PBEsol predicts that Ba2AuP (space group R3m) has an elastic constant C33 of 46.37 GPa, an elastic constant C44 of 17.11 GPa, a Poisson's ratio (Hill) of 0.296, a longitudinal wave speed cL in a polycrystal of 2.827 km s⁻¹, a vt (polycrystal) of 1.523 km s⁻¹ and a θD^el of 154.8 K.
PBEsol gives Ru3Mo3Al2 (space group R32) an elastic constant C33 of 353.6 GPa, an elastic constant C44 of 116.7 GPa, a Poisson's ratio (Hill) of 0.330, a longitudinal wave speed cL in a polycrystal of 6.290 km s⁻¹, a vt (polycrystal) of 3.169 km s⁻¹ and a θD^el of 435.7 K.
HSE06 predicts that TaTiSiC3 (space group P3m1) has an elastic constant C33 of 379.4 GPa, an elastic constant C44 of 37.55 GPa, a Poisson's ratio (Hill) of 0.341, a longitudinal wave speed cL in a polycrystal of 6.794 km s⁻¹, a vt (polycrystal) of 3.341 km s⁻¹ and a θD^el of 481.4 K.
PBEsol predicts that YTiIr2Al (space group I-4m2) has an elastic constant C33 of 242.6 GPa, an elastic constant C44 of 19.93 GPa, a Poisson's ratio (Hill) of 0.416, a longitudinal wave speed cL in a polycrystal of 4.370 km s⁻¹, a vt (polycrystal) of 1.660 km s⁻¹ and a θD^el of 213.7 K.
PBEsol predicts that CsCaLaI6 (space group P312) has an elastic constant C33 of 4.46 GPa, an elastic constant C44 of 3.64 GPa, a Poisson's ratio (Hill) of 0.334, a longitudinal wave speed cL in a polycrystal of 1.592 km s⁻¹, a vt (polycrystal) of 0.795 km s⁻¹ and a θD^el of 71.29 K.
HSE06 predicts that Mg2LaAs2 (space group P-3m1) has an elastic constant C33 of 110.4 GPa, an elastic constant C44 of 52.44 GPa, a Poisson's ratio (Hill) of 0.242, a longitudinal wave speed cL in a polycrystal of 5.094 km s⁻¹, a vt (polycrystal) of 2.973 km s⁻¹ and a θD^el of 340.3 K.
PBEsol gives Y4AgIn (space group P4/mmm) an elastic constant C33 of 78.35 GPa, an elastic constant C44 of 46.87 GPa, a Drude plasma energy ħω_p averaged over directions of 2.568 eV, an in-plane Drude plasma frequency of 2.978 eV, a c-axis Drude plasma frequency of 1.430 eV and a ⟨ρλ⟩ (orientational average) of 21.22 10⁻¹⁶ Ω m².
PBEsol gives Zr4AuAlN2 (space group P-6m2) an elastic constant C33 of 276.0 GPa, an elastic constant C44 of 68.30 GPa, a Poisson's ratio (Hill) of 0.298, a longitudinal wave speed cL in a polycrystal of 5.713 km s⁻¹, a vt (polycrystal) of 3.062 km s⁻¹ and a θD^el of 403.4 K.